Calculated properties

formula & case & functional & remark & result \\
\hline
tetragonal Hf₀.₅Zr₀.₅O₂:Ce (P42/nmc, Ce at 6.25% of cations) & clamped to the polar phase's (111) plane at 0% biaxial strain, in its own lowest orientation, one quasi-random Hf15Zr15Ce2O64 cell & PBEsol & not checked against measurements & computed band gap (counting any defect levels) 2.45 eV \\
wurtzite AlN alloyed with B at 6.25% of the cation sites & stress-free, one quasi-random Al45B3N48 cell, lowest unconstrained path found for polarization reversal in 48 formula units & HSE06 on r2SCAN+rVV10 geometries & - & computed band gap (at the transition state) 5.19 eV \\
Al-Nb co-doped m-Hf₀.₅Zr₀.₅O₂ (P21/c), 12.5 cat% Al and 12.5 cat% Nb & stress-free, one quasi-random Hf12Zr12Al4Nb4O64 cell & r2SCAN+rVV10 & not checked against measurements & computed band gap (counting any defect levels) 3.31 eV \\
cubic rocksalt (B1) ZnO with 50% cadmium substitution on the cation sublattice & stress-free, one quasi-random Zn24Cd24O48 cell & LDA & the same calculation in HSE06 missed its lab check; an electronic state is unsure & computed band gap (counting any defect levels) 0.02 eV \\
anatase-type TiO₂ containing 1 oxygen vacancy and 1 Ti-site Be for every 16 formula units & lowest arrangement found, stress-free, space group P1 & HSE06 on r2SCAN+rVV10 geometries & not checked against measurements & computed band gap 3.85 eV \\
rutile TiO2 with 2 Al for Ti and 1 O vacancy in 16 formula units & lowest arrangement found, (101) film clamped to the lattice of IrO2, space group Cm & LDA & not checked against measurements; the rutile cell can't hold a distortion that may lower it; functionals give different space groups; for one orientation of the dopants & computed band gap 1.98 eV \\
tetragonal (P42/nmc) HfO₂ co-doped with 6.25 at.% Y and 6.25 at.% Nb (cation basis) & clamped to the polar phase's (001) plane at -2% biaxial strain, in its own lowest orientation, one quasi-random Hf28Y2Nb2O64 cell & r2SCAN & not checked against measurements; the tetragonal cell is distorted, and is tetragonal only on average & computed band gap (counting any defect levels) 3.76 eV \\
a (001) superlattice of rutile TiO2 and GeO2 & 3 and 1 cation planes in turn, stress-free, space group Amm2 & r2SCAN+rVV10 & not checked against measurements & computed band gap 2.02 eV \\
Gd,Nb-codoped polar orthorhombic HfO₂ (Pca2₁) with 12.5% Gd and 12.5% Nb on the cation sites & stress-free, one quasi-random Hf24Gd4Nb4O64 cell, uniform polarization reversal with the polar and spacer layers swapping roles & HSE06 on r2SCAN+rVV10 geometries & 4f levels left out & computed band gap (at the transition state) 4.75 eV \\
wz-AlN:Ca,Zr with 16.7% Ca and 16.7% Zr as percentages of all cation sites & (0001) film at +1% biaxial strain, one quasi-random Al32Ca8Zr8N48 cell & HSE06 on r2SCAN+rVV10 geometries & this method missed its lab check & computed band gap (counting any defect levels) 2.63 eV \\
B4-type ZnO with 50% of its cation sites occupied by Mg, columnar dopant ordering along the c axis & stress-free, Zn24Mg24O48 cell & HSE06 on r2SCAN+rVV10 geometries & this method missed its lab check & computed band gap (counting any defect levels) 3.75 eV \\
layered hexagonal ZnO doped with 8.33 cat% Mg, held flat & stress-free, one quasi-random Zn44Mg4O48 cell & r2SCAN & the same calculation in HSE06 missed its lab check & computed band gap (counting any defect levels) 1.59 eV \\
rutile TiO₂ with 1 Ti replaced by Sc and 1 O by F in a supercell of 16 formula units & lowest arrangement found, stress-free, space group Cm & HSE06 on r2SCAN+rVV10 geometries & not checked against measurements & computed band gap 3.47 eV \\
tetragonal (P42/nmc) phase of HfO₂ doped with Ba on 3.12% of cation sites, with 1.56% of the O sites vacant for charge compensation & clamped to the polar phase's (001) plane at 0% biaxial strain, in its own lowest orientation, one quasi-random Hf31BaO63 cell & r2SCAN+rVV10 & not checked against measurements; the tetragonal cell is distorted, and is tetragonal only on average & computed band gap (counting any defect levels) 4.79 eV \\
Sc,Ta-codoped polar orthorhombic Hf₀.₅Zr₀.₅O₂ (Pca2₁) with 12.5% Sc and 12.5% Ta on the cation sites & stress-free, one quasi-random Hf12Zr12Sc4Ta4O64 cell & PBEsol & not checked against measurements & computed band gap (counting any defect levels) 3.59 eV \\
wurtzite-type Al₀.₆₇Sc₀.₃₃N substituted with zinc on 12.5% of the cation sites and compensating nitrogen vacancies on 4.17% of the nitrogen sites & stress-free, one quasi-random Al26Sc16Zn6N46 cell, lowest unconstrained path found for polarization reversal in 48 formula units & HSE06 on r2SCAN+rVV10 geometries & - & computed band gap (at the transition state) 1.59 eV \\
P21/c monoclinic phase of ZrO₂ with Mg dopants at 3.12% of cation sites and charge-neutralizing O vacancies at 1.56% of sites & clamped to the polar phase's (111) plane at -1% biaxial strain, in its own lowest orientation, one quasi-random Zr31MgO63 cell & r2SCAN & not checked against measurements; the monoclinic phase is strongly distorted & computed band gap (counting any defect levels) 4.34 eV \\
polar orthorhombic (Pca21) HfO₂ with Al on 3.12% of the cation sites and F on 1.56% of the anion sites & stress-free, one quasi-random Hf31AlO63F cell & HSE06 & not checked against measurements & computed band gap (counting any defect levels) 6.13 eV \\
layered hexagonal AlN doped with 33.3 cat% Lu, held flat & clamped to the wurtzite phase's (0001) plane at +3% biaxial strain, one quasi-random Al32Lu16N48 cell & HSE06 on r2SCAN+rVV10 geometries & this method missed its lab check & computed band gap (counting any defect levels) 2.56 eV \\
a (110) superlattice of rutile TiO2 and SnO2 & 3 and 1 cation planes in turn, stress-free, space group P1 & PBEsol & not checked against measurements; the rutile cell can't hold a distortion that may lower it & computed band gap 2.03 eV \\
layered hexagonal (held flat) AlN with Ca on 8.33% of the cation sites and O on 8.33% of the anion sites & stress-free, one quasi-random Al44Ca4N44O4 cell & HSE06 on r2SCAN+rVV10 geometries & this method missed its lab check & computed band gap (counting any defect levels) 4.24 eV \\
wurtzite GaN with Mg on 25% of the cation sites and Zr on 25% of the cation sites & stress-free, one quasi-random Ga24Mg12Zr12N48 cell, lowest unconstrained path found for polarization reversal in 48 formula units & HSE06 on r2SCAN+rVV10 geometries & - & computed band gap (at the transition state) 2.67 eV \\
Si-doped polar orthorhombic ZrO₂ (Pca2₁) with Si on 6.25% of cation sites & (111) film at 0% biaxial strain, one quasi-random Zr30Si2O64 cell & r2SCAN+rVV10 & not checked against measurements & computed band gap (counting any defect levels) 4.28 eV \\
P21/c Hf₀.₅Zr₀.₅O₂ & clamped to the polar phase's (101) plane at -1% biaxial strain, in its own lowest orientation, one quasi-random Hf16Zr16O64 cell & LDA & not checked against measurements; the monoclinic phase is strongly distorted & computed band gap 4.34 eV \\
w-Ga₀.₇₅Sc₀.₂₅N with 6.25% O on the anion sublattice and 2.08% compensating vacancies on the cation sublattice & stress-free, one quasi-random Ga35Sc12N45O3 cell & HSE06 & this method missed its lab check & computed band gap (counting any defect levels) 2.98 eV \\
layered hexagonal GaN doped with 16.7 cat% Gd, held flat & clamped to the wurtzite phase's (0001) plane at +2% biaxial strain, one quasi-random Ga40Gd8N48 cell & PBEsol & the same calculation in HSE06 missed its lab check; 4f levels left out & computed band gap (counting any defect levels) 1.30 eV \\
polar orthorhombic (Pca21) Hf0.5Zr0.5O2 with Y on 6.25% of the cation sites and compensating vacancies on 1.56% of the O sites & stress-free, one quasi-random Hf15Zr15Y2O63 cell & r2SCAN & not checked against measurements & computed band gap (counting any defect levels) 3.86 eV \\
Ce-doped polar orthorhombic ZrO₂ (Pca2₁) with Ce on 6.25% of cation sites & (111) film at -3% biaxial strain, one quasi-random Zr30Ce2O64 cell & HSE06 on r2SCAN+rVV10 geometries & not checked against measurements & computed band gap (counting any defect levels) 4.11 eV \\
wz-AlN:Sr,Ti with 25% Sr and 25% Ti as percentages of all cation sites & stress-free, one quasi-random Al24Sr12Ti12N48 cell & r2SCAN & the same calculation in HSE06 missed its lab check & computed band gap (counting any defect levels) 1.52 eV \\
superlattice of alternating (001) layers of anatase TiO₂ and HfO₂ & 1 and 1 cation planes in turn, stress-free, space group C2 & DD-PBE0 on r2SCAN+rVV10 geometries & not checked against measurements & computed band gap 4.29 eV \\
AbA BcB-stacked WSe₂ bilayer at 0° twist & at -2% biaxial strain, sites lettered from the bottom, anions in capitals & HSE06 on r2SCAN+rVV10 geometries & not checked against measurements & computed band gap 1.90 eV \\
perovskite-type SrTiO₃/SrHfO₃ superlattice with (111) interfaces & 1 and 1 cation planes in turn, stress-free, space group P21/c & r2SCAN+rVV10 & not checked against measurements & computed band gap 3.22 eV \\